First-principles data

According to harmonic transition-state theory on RPBE//rev-vdW-DF2, the H-transfer step from adsorbed CH$_{2}$NH$_{2}$ to the Mo(111) surface, CH$_{2}$NH$_{2}$* → CH$_{2}$NH* + H* has a lg(k$_{fwd}$/s⁻¹) at 200 °C of 5.3, a lg(k$_{fwd}$/s⁻¹) at 300 °C of 6.7, a lg(k$_{fwd}$/s⁻¹) at 400 °C of 7.7 and a base-10 logarithm of the per-site reverse rate constant in s⁻¹ at 300 °C and unit coverages of 0.7.
At the harmonic transition-state theory on RPBE//rev-vdW-DF2 level, the reaction Ir(acac)2* + O* → Ir(acac)* + CH3C(O)2CHC(CH3)O* on Ir(211) (acac: acetylacetonate) (remark: the barrier may be far too high, as the path may not begin at the reactant's lowest pose) shows a log10 k$_{fwd}$ (s⁻¹ per site, unit coverages) at 200 °C of -15.0, a log10 k$_{fwd}$ (s⁻¹ per site, unit coverages) at 300 °C of -10.2, a log10 k$_{fwd}$ (s⁻¹ per site, unit coverages) at 400 °C of -6.8 and a base-10 logarithm of the per-site reverse rate constant in s⁻¹ at 300 °C and unit coverages of -3.6.
At the harmonic transition-state theory on r2SCAN+rVV10//rev-vdW-DF2 level, the reaction SiH3OC(CH3)(CHC(CH3)(O))* → acac* + SiH3* on Cu(111) (acac: acetylacetonate) (remark: the same calculation in rev-vdW-DF2 missed its lab check on barriers; a lower, chelated state may have been missed; it probably has a faster way to split) shows a lg(k$_{fwd}$/s⁻¹) at 200 °C of 7.4, a lg(k$_{fwd}$/s⁻¹) at 300 °C of 8.3 and a lg(k$_{fwd}$/s⁻¹) at 400 °C of 8.9.
At the harmonic transition-state theory on RPBE//rev-vdW-DF2 level, the reaction Ru(tmm)(CO)3* → Ru(tmm)(CO)2* + CO* on Ru(0001) precovered with 7.5 H per nm² (1.59 nm² cell, tmm: trimethylenemethane) (remark: an adsorbed state may be short-lived; no saddle, as the path falls straight to the products; may be too fast, as any rise to the separated fragments isn't counted) shows a lg(k$_{fwd}$/s⁻¹) at 200 °C of 12.3, a lg(k$_{fwd}$/s⁻¹) at 300 °C of 12.4 and a lg(k$_{fwd}$/s⁻¹) at 400 °C of 12.4.